Compound  Space group  Case  Functional  Remark  Approximate relative contribution of titanium to the PDOS at EF [%]  Approximate relative contribution of silicon to the PDOS at EF [%]  Approximate relative contribution of fluorine to the PDOS at EF [%]
orthorhombic TiSi₂  Fddd, #70  random distribution of F on the Si sublattice, 11.9 per 100 lattice sites, or 18% of the Si sites  r2SCAN on PBEsol geometries  the lattice partly rebuilt itself on relaxing  82  16  3